Calculated properties

[HSE06 on r2SCAN geometries] amorphous oxide of Ga and Zn in the atomic ratio 1:1, O atom (bonded to 2 Ga and 1 Zn; to 2 Ga and 2 Zn without the defect; 2.79 Å from the defect) at an O vacancy holding one H (charge -1; as H on metal; the missing O was bonded to 1 Ga and 2 Zn; nearest metals Ga at 1.7 Å, Zn at 2.0 Å, Zn at 2.3 Å, Zn at 2.8 Å and Ga at 3.6 Å) (remark: such values missed their lab check; a learned potential made the glass; it may ionize in a larger cell; metals trap two of the electrons): quadrupole coupling C_Q of ¹⁷O = 5.59 MHz
[r2SCAN ΔSCF on r2SCAN+rVV10 geometries] clean anatase TiO₂(101), O atom (bonded to C) of intact adsorbed CO, surface concentration Γ = 0.86 nm⁻²: initial-state part of the O 1s shift (relative to the substrate's own line) = 3.24 eV